Within DFT-PBEsol, the band of the O-H stretch of hydrogen-bonded OH bonded to two Al (2 modes per cell) at the reacting site before the step O-H* + RuCp2 → O-Ru(C5H5)* + CpH on hydroxylated (0001) surface of α-Al2O3 at a bridging OH coverage of 15.3 nm⁻² (1.4 nm² supercell) (remark: such values missed their lab check in r2SCAN+rVV10) is found to have a mean harmonic wavenumber weighted by IR intensity of 3402 cm^-1.
The reaction Hf(tfac)3* + Cl* + Htfac(g) → Hf(tfac)4* + HCl(g) (tfac = trifluoroacetylacetonate) at a top Hf atom (originally bonded to 4 O and 3 Cl) on chlorinated m-HfO2(-111) with 9.2 Cl/nm² (surface unit cell of 1.31 nm²) was studied in rev-vdW-DF2//r2SCAN+rVV10 (remark: not checked against measurements; crowded by its periodic images; includes the strain of a crowded layer; may include a rearrangement of the surface), where its reaction energy of the ligand's uptake equals 0.00 eV.
Within DFT-PBEsol, the band of the skeletal bend at N bonded to two C and Si (the highest in wavenumber of 3 such; one mode per cell) at the reacting site before the step O-SiH2(NEt2)* + H2O → O-SiH2(OH)* + HNEt2 (earlier: SiH2(NEt2)2 binds at O-H and loses NEt2 as HNEt2) on amorphous InGaZnO4 with 6.9 OH per nm² (1.2 nm² cell) (remark: such values missed their lab check in r2SCAN+rVV10; one small patch, and a learned potential made the glass) is found to have a harmonic normal-mode frequency of 484 cm^-1.
A Zn atom (neighbours O at 1.96, 2.05 and 2.08 Å; H at 1.75 Å; nearest metal Zn at 2.86 Å; 1.75 Å from the defect) at an O vacancy holding two H (charge 0; as two H on metals; the missing O was bonded to 3 In and 1 Zn; nearest metals In at 1.7 Å, Zn at 2.3 Å, In at 2.4 Å, In at 2.7 Å and In at 3.6 Å) in In-Zn-O in the amorphous phase (In:Zn at. ratio 1:3) was studied in HSE06 on r2SCAN geometries (remark: such values missed their lab check; a learned potential made the glass), where its QCC C_Q for Zn-67 equals -21.8 MHz and its electric field gradient asymmetry parameter equals 0.26.
Within PBEsol ΔSCF on r2SCAN+rVV10 geometries, a surface Si atom (bonded to F, and to 2 F and N of the adsorbate; 0.4 Å below the adsorbate-free surface's top heavy atom) beside reacted NF3 (split into N (on Si) and 3 × F (on Si)) on F-covered Si(100)-p(2×1) with all dimers doubly occupied (one F per dimer Si) (adsorbate coverage of 0.85 per nm²) (remark: other products may be lower) is found to have an EB(Si 2p3/2) (adsorbate-free surface E_vac = 0, calibrated to one experimental line) of 109.42 eV and a Si 2p3/2 core-level shift with respect to the substrate line of 3.78 eV.
Within HSE06-D3//r2SCAN+rVV10, WF6 on the α-cristobalite SiO2(101) facet with 4.9 Cl atoms per nm² (molecularly adsorbed at 0.61 per nm²) (remark: not checked against measurements) is found to have an Ead (negative values indicate attraction to the surface) of -0.35 eV.
Within DFT-r2SCAN, Fe(La) in A-lanthanum(III) oxide (net magnetization 6 μB (q = +1), 5 μB (q = 0)) (remark: the spin is unsure) is found to have a ΔQ (+1/0) of 3.01 amu^½ Å and a largest atomic displacement between the +1 and 0 charge states of 0.16 Å.
Within PBEsol on HSE06 geometries, the C(O)-Cl(O) associate in monoclinic zirconium oxide (charge 0, spin 1/2, on the O site with 4 Zr at a mean 2.21 Å and the O site with 3 Zr at a mean 2.09 Å, about C1 symmetry, nucleus: Zr with 6 O at 2.03 to 2.22 Å and 1 Cl at 2.44 Å, 4.71 Å from the atom with the most spin) (remark: this charge is never the stable one) is found to have a site spin magnetisation (Voronoi-cell integration) of 0.014 electrons.
N(O) in cubic indium sesquioxide (net magnetization 2 μB (q = +3), 1 μB (q = +2)) was studied in DD-r2SCAN (remark: the host also self-traps holes; such barriers missed their lab check, and real ones can be far lower), where its hole capture barrier Eb (classical, CCD, initial charge state q = +2) equals 0.04 eV and its activation barrier for capture of a hole at charge +2, Marcus model equals 0.02 eV.
Within rev-vdW-DF2, solid Fe(C11H19Si)2 (C11H19Si has SMILES CC1(C)C=C[C-]([Si](C)(C)C)C=C1) (molecular crystal, SG P21/c, 8 f.u./primitive cell) (remark: this method missed its lab check on differences between like compounds; this functional's sublimation energies depend on the pseudopotentials) is found to have an energy of sublimation in the static-lattice approximation of 127.1 kJ mol⁻¹, an enthalpy of sublimation at 298 K, estimated as the static sublimation energy minus 2RT of 122.1 kJ mol⁻¹, a negative of the intermolecular contribution to the lattice energy (−U_inter) of 131.4 kJ mol⁻¹ and a single-molecule energy change on optimisation in vacuo from the solid-state geometry of -4.3 kJ mol⁻¹.
Fe on Mg's site in MgO (space group Fm-3m) (charge +1, 5 unpaired electrons) was studied in PBEsol (partly with r2SCAN force constants) + T-matrix (remark: not checked against measurements; the defect's scattering is probably a little low; a charged defect's resonance can depend on the cell's size; leaves out scattering by the defect's spin or reorientation), where its lowest resonance frequency in phonon scattering from the phase shifts, including broad resonances equals 5.9 THz.
Within HSE06 on r2SCAN geometries, a Ga atom (bonded to 5 O at 1.85 to 2.01 Å) in a-Ga2O3 (defect-free, melt-quenched sample 6) (remark: such values missed their lab check; a learned potential made the glass) is found to have a C_Q (e²qQ/h) of ⁷¹Ga of -18.7 MHz.
Within r2SCAN on HSE06 geometries, Be on Al's site next to Ti on Al's site in wurtzite AlN (space group P63mc) (charge +1, spin 1/2, about Cs symmetry, nucleus: Be with 3 N at 1.70 to 1.78 Å, part of the defect, 2.56 Å from the atom with the most spin) is found to have a ⁹Be isotropic hyperfine interaction constant a of 2.32 MHz, an axial hyperfine constant (A∥ − a_iso)/2 of the ⁹Be nucleus of -0.57 MHz, an e²qQ/h (⁹Be) of 1.88 MHz and a site spin magnetisation (Voronoi-cell integration) of 0.007 electrons.
The etch step (*C)3Si• + HCl(g) → (*C)3SiCl + H(g) (the dangling bond taking Cl from HCl) on SiC (4H polytype, (0001) surface, each top Si singly H-terminated) (0.98 nm² supercell) was studied in rev-vdW-DF2//r2SCAN+rVV10 (remark: r2SCAN+rVV10 missed its lab check on barriers; on the hexagonally stacked one of this polytype's two terraces; semilocal DFT tends to lower or remove radicals' barriers), where its activation energy Ea with respect to the adsorbed reactant state equals 0.31 eV, its relative TS energy (separated reactants = 0) equals 0.17 eV, its backward barrier from the surface-bound products equals 0.33 eV and its ΔE_overall (maximum of later-state minus earlier-state energy, incl. desorption) equals 0.31 eV.
Within DFT-r2SCAN, an O atom (bonded to 1 In, 1 Ga and 1 Zn; 3.61 Å from the defect) at interstitial H (charge -1; as H on metal; nearest metals Ga at 1.6 Å, In at 1.9 Å, Ga at 2.9 Å, In at 3.3 Å and Ga at 3.4 Å) in amorphous In-Ga-Zn oxide (In:Ga:Zn = 2:3:1) (remark: not checked against measurements; a learned potential made the glass; usually not the lowest form at this charge; includes a lasting rearrangement of the glass; without the cell's charged background, about 0.2 eV higher per unit of positive charge; with the core hole its sign may differ) is found to have an O 1s XPS binding energy shift (initial-state approximation) referenced to the mean of all O sites in the defect-free film of -0.37 eV and a ΔEB(O 1s, initial state) with respect to the same site in the defect-free cell of -0.06 eV.
Within rev-vdW-DF2, the band of the antisymmetric C-H stretch of CH2 bonded to two C (mixed with the antisymmetric C-H stretch of CH3 bonded to C; one mode per cell) at the reacting site after the step N-H* + Si(nPr)(OMe)3 → N-Si(nPr)(OMe)2* + MeOH on β-Si3N4(0001) surface terminated with 6.0 NH2 and 6.0 NH per nm² (1.5 nm² supercell) (remark: not checked against measurements; the product may have lower forms) is found to have a per-cell infrared absorption intensity for light polarized normal to the surface of 0.7 km/mol.
Within rev-vdW-DF2, Al(C2H5)(acac) adsorbed on the Al/Ru-terminated (110) surface of RuAl (acac: acetylacetonate) is found to have an intra-adsorbate Al–C bond length of 1.97 Å, a longest intra-adsorbate C-C bond length of 1.53 Å, an intra-adsorbate C–H bond length of 1.21 Å, a largest Al-O bond length inside the adsorbate of 1.89 Å and a largest C-O bond length inside the adsorbate of 1.42 Å.
A surface O atom (bonded to H, and to Si of the adsorbate; donating an H bond to O; 0.2 Å above the adsorbate-free surface's top heavy atom) beside reacted SiHCl3 (split into Cl3HOSi (with OH from the slab, with no bond to the surface) and H (on Ge)) on dimerized Ge(100) (2×1) fully covered by OH/H pairs, one per dimer, with the OH groups in line along one side of the row (adsorbate coverage of 0.78 per nm²) was studied in r2SCAN on r2SCAN+rVV10 geometries (remark: other products may be lower), where its ground-state Bader charge of O equals -1.53 e and its net Bader charge of the core-ionized oxygen atom, core-hole charge included equals -0.91 e.
A C atom (bonded to 3 H and C; 3.5 Å above the adsorbate-free surface's top heavy atom; one of 2 alike) of intact adsorbed dicobalt hexacarbonyl tert-butylacetylene on clean (111) surface of copper (adsorbate coverage of 0.67 per nm²) was studied in r2SCAN ΔSCF on r2SCAN+rVV10 geometries (remark: not checked against measurements; partly dissociated, with a bond stretched by over 18%), where its core-level C 1s binding-energy shift (relative to C bonded to 3 H and C in gaseous CCTBA, after adding the adsorbate-free surface's work function) equals -1.64 eV, its initial-state part of the C 1s shift (relative to C bonded to 3 H and C in gaseous CCTBA, after adding the adsorbate-free surface's work function) equals 0.05 eV and its final-state (screening) part of the C 1s shift (relative to C bonded to 3 H and C in gaseous CCTBA, after adding the adsorbate-free surface's work function) equals -1.69 eV.
An O atom (neighbours Zn at 1.94 Å (which has 4 O), In at 2.02 Å (6 O), In at 2.08 Å (6 O)) in amorphous In-Zn oxide (In:Zn = 5:1) (defect-free, quenched sample 3, 1 eV broadening, energy scale calibrated to ZnO's measured peak) was studied in r2SCAN with half a core hole (remark: such values missed their lab check; a learned potential made the glass), where its O K-edge absorption onset at a cross section of 0.25 Mb equals 531.47 eV, its O K-edge absorption centroid position in the 528–548 eV window equals 538.73 eV, its oxygen K-edge absorption peak energy (1st of 3 peaks) equals 533.5 eV, its O K-edge NEXAFS peak energy (2nd peak out of 3) equals 537.9 eV and its E_peak (O K-edge absorption, peak 3 of 3) equals 544.8 eV.
Within HISS, the Be(Ga)-Vac(N) associate in GaN (gallium(III) nitride) (net magnetization 1 μB (q = +1), 0 μB (q = 0)) (remark: one charge is never the lowest (negative U); such values missed their lab check) is found to have a Franck–Condon relaxation energy in charge state +1 after a vertical transition from charge state 0 of 1.01 eV, a dimensionless Huang–Rhys coupling constant S for the defect relaxing in charge state +1 from its charge 0 geometry of 40, a 1D effective phonon energy ħΩ, charge +1, +1/0 CCD of 23 meV, a Franck–Condon relaxation energy in charge state 0 after a vertical transition from charge state +1 of 1.08 eV, a dimensionless Huang–Rhys coupling constant S for the defect relaxing in charge state 0 from its charge +1 geometry of 38 and a 1D effective phonon energy ħΩ, charge 0, +1/0 CCD of 25 meV.
Within r2SCAN with a full core hole, an O atom (neighbours In at 2.08 Å (which has 6 O), In at 2.12 Å (5 O), In at 2.14 Å (5 O)) in In-Zn-O in the amorphous phase (In:Zn at. ratio 2:1) (melt-quench model no. 4, without defects, 1 eV smearing, energy calibration from the experimental ZnO peak position) (remark: such values missed their lab check; a learned potential made the glass) is found to have an O K-edge absorption onset at a cross section of 0.25 Mb of 531.10 eV, an O K-edge absorption centroid position in the 528–548 eV window of 538.22 eV, an oxygen K-edge absorption peak energy (1st of 3 peaks) of 532.8 eV, an O K-edge NEXAFS peak energy (2nd peak out of 3) of 535.7 eV and an E_peak (O K-edge absorption, peak 3 of 3) of 539.6 eV.
Pd-doped Rh(110) (one substitutional dopant, site 1.2 Å below the surface) was studied in rev-vdW-DF2 (remark: this method missed its lab check on pure metals), where its substitution energy of Pd for Rh relative to bulk Pd and bulk Rh equals 0.20 eV and its seg. energy (ref. like site at depth 5.2 Å, negative favors this site) equals -0.09 eV.
An N atom (in C2H6N; bonded to 2 C, and to 2 Zn of the surface) of the adsorbed product of the step Sn(NMe2)4 → Sn(NMe2)3* + NMe2* on wurtzite (B4) ZnO with a bare (10-10) surface (adsorbate coverage of 0.75 per nm²) was studied in r2SCAN ΔSCF on r2SCAN+rVV10 geometries (remark: its lab check passed, but had no case like this; the product may have lower forms), where its EB(N 1s) (adsorbate-free surface E_vac = 0, calibrated to one experimental line) equals 403.00 eV.
CH3OH* dissociating to CH3O* + H* on Ru(0001) at 1.9 chd/nm² (1.59 nm² cell, chd: 1,3-cyclohexadiene) was studied in harmonic transition-state theory on optB88-vdW//rev-vdW-DF2 (remark: the same calculation in rev-vdW-DF2 missed its lab check on clean surfaces' barriers; any barrier to entering the layer is left out), where its log10 of the reactive sticking probability at 300 °C, assuming no blocking by the layer equals -1.3.
Within collision-limit rate theory on r2SCAN-D4//ωB97X-D3(BJ), the metathesis reaction CuI + Al(C2H5)3 → Cu(C2H5) + Al(C2H5)2I in the gas phase (remark: not checked against measurements; no saddle was found, and the real rate may be far lower; the pair may be trapped as a complex) is found to have a log10 of an upper limit on the rate constant (cm³ molecule⁻¹ s⁻¹) at 100 °C in the high-pressure limit of -9.7, a log10 of an upper limit on the rate constant (cm³ molecule⁻¹ s⁻¹) at 200 °C in the high-pressure limit of -9.6, a log10 of an upper limit on the rate constant (cm³ molecule⁻¹ s⁻¹) at 300 °C in the high-pressure limit of -9.6 and a log10 of an upper limit on the rate constant (cm³ molecule⁻¹ s⁻¹) at 400 °C in the high-pressure limit of -9.5.
P impurity at the Ru(0001)/Ti(0001) CSL interface (areal solute density 1/1.01 nm⁻², commensurate 16:13 surface cells, θ = 13.9°, ε(Ti) = 2.2%, 2.2%) was studied in DFT-PBEsol (remark: not checked against measurements; an idealized interface, with no sites tried inside the Ti; a lower structure may exist), where its ΔE_seg for the most stable segregation site, bulk Ru substitutional reference (negative = attractive) equals -1.57 eV.
Na(i) in Ge4 S1 Se3 (space group P-1, no. 2) (alloy with an ordered atomic arrangement) was studied in DD-RSH-CAM (remark: this charge state isn't settled), where its nearest-neighbour distance dNN of Na (neighbour: S), charge -1 equals 2.64 Å.
Within DFT-PBEsol, TiO2 (space group P42/mnm) (rutile-type structure, in shear on (001) along [010], other stresses relaxed) (remark: not checked against measurements; in r2SCAN an instability sets in before the peak) is found to have an engineering shear strain at peak shear stress of 30.8 %.
Within HSE06 on r2SCAN geometries, a Ga atom (bonded to 5 O at 1.87 to 2.04 Å) (the lower in coupling of 2 such) in amorphous Ga-Zn oxide (Ga:Zn = 5:1) (defect-free, quenched sample 7) (remark: such values missed their lab check; a learned potential made the glass) is found to have a C_Q (e²qQ/h) of ⁷¹Ga of -18.5 MHz.
The B(C)-S(C) associate in diamond (carbon) (charge 0, spin 1/2, about Cs symmetry, nucleus: C with 4 C at 1.53 to 1.56 Å, 2.98 Å from the atom with the most spin, mean of 2 alike) was studied in r2SCAN on HSE06 geometries (remark: in a test radical the isotropic part was over 25% off the all-electron value), where its A_iso(¹³C) equals 30.3 MHz and its dipolar part of the ¹³C hyperfine interaction, (A∥ − A_iso)/2 equals 0.83 MHz.
Within DFT-r2SCAN, the P(Te)-P(Te) associate in CdTe (cadmium telluride) (charge +1, C2v symmetry, atom: the other of the defect's two P, with 1 P and 3 Cd as neighbours) is found to have an Einstein wavenumber ν̃_E in the stiffest direction with the remaining atoms held fixed of 345 cm^-1, a middle principal Einstein frequency of the atom with the rest of the lattice held fixed of 268 cm^-1 and a ν̃_E (softest axis, all other atoms fixed) of 191 cm^-1.